## Cu₃In₂GaSe₆ (C2, no. 5)
DFT (r2SCAN) results
volumetric mass density: 5.65 g/cc
formation energy ΔEcp relative to the most competing phases: 4 meV per atom
cohesive energy (E_coh): 3.43 eV atom⁻¹

## FePt₈ (I4/mmm, no. 139)
DFT (r2SCAN) results
volumetric mass density: 19.86 g/cc
formation energy ΔEcp relative to the most competing phases: -17 meV per atom
cohesive energy (E_coh): 5.74 eV atom⁻¹
density of states at the Fermi level: 0.84 per eV per atom

## Mg₃In₂S₆ (C2, no. 5)
DFT (r2SCAN) results
volumetric mass density: 3.70 g/cc
formation energy ΔEcp relative to the most competing phases: 59 meV per atom
cohesive energy (E_coh): 3.73 eV atom⁻¹

## Zr₃CuGa₃ (Cmcm, no. 63)
DFT (r2SCAN) results
volumetric mass density: 7.20 g/cc
formation energy ΔEcp relative to the most competing phases: 66 meV per atom
cohesive energy (E_coh): 4.77 eV atom⁻¹
density of states at the Fermi level: 0.58 per eV per atom

## Na6Sr18PbRu5O36 (P-3)
DFT (r2SCAN) results
volumetric mass density: 5.31 g/cc
formation energy ΔEcp relative to the most competing phases: 7 meV per atom
cohesive energy (E_coh): 5.04 eV atom⁻¹
density of states at the Fermi level: 0.25 per eV per atom

## Sc₄TlS₂ (Cmcm, no. 63)
r2SCAN+rVV10 results
volumetric mass density: 5.22 g/cc
formation energy ΔEcp relative to the most competing phases: -1 meV per atom
cohesive energy (E_coh): 5.04 eV atom⁻¹
density of states at the Fermi level: 0.64 per eV per atom

## MgZr₃N (Pm-3m, no. 221)
revTPSS results
volumetric mass density: 5.66 g/cc
density of states at the Fermi level: 0.46 per eV per atom

## CaSb₂ (C2/m, no. 12)
r2SCAN+rVV10 results
volumetric mass density: 5.11 g/cc
formation energy ΔEcp relative to the most competing phases: 102 meV per atom
cohesive energy (E_coh): 3.23 eV atom⁻¹
density of states at the Fermi level: 0.32 per eV per atom